Simulation summary

1. O-vacancy–2H complex near the interface of an Al2O3 overlayer on GaN(0001), 0.8 Å deep in a-Al2O3 on Ga-face GaN (0001), interface 1: HISS (remark: one site in one model; a metastable level in HSE06; the same calculation in HSE06 missed its lab check) E(+1/0) − EV, with EV of GaN 1.04 eV
2. (V_N + 2H) defect near the interface of Si3N4 on the polar surfaces of GaN, 6.0 Å deep in GaN, interface 2, N-face (000-1) GaN/Si3N4: TASK (remark: one site in one model; the same calculation in HSE06 missed its lab check) E(+1/-1) − EV, with EV of GaN 2.81 eV
3. N vacancy near the interface of pseudomorphic Al0.25Ga0.75N on GaN(0001), 1.0 Å into the Al0.25Ga0.75N from interface 1, the Ga face, (0001), of GaN against Al0.25Ga0.75N: TASK (remark: one site in one model; one charge is only metastable; the same calculation in HSE06 missed its lab check) E(+2/+1) − EV, with EV of GaN -0.09 eV
4. substitutional Ge at the Ga dangling-bond site (three N neighbours) near the interface between SiO2 and the polar faces of GaN, 0.6 Å deep in GaN, interface 1, Ga-face (0001) GaN/SiO2: DFT-HSE06 (remark: one site in one model; one charge is only metastable; the carrier is trapped on other atoms nearby; this method missed its lab check) E(0/-1) − EV, with EV of GaN 3.49 eV, E(-1/-2) − EV, with EV of GaN 4.09 eV